DFT results

Task: estimate the PBEsol result for KTlTe (Pnma).
Answer: hole mass (harmonic mean over directions) 2.175 m_e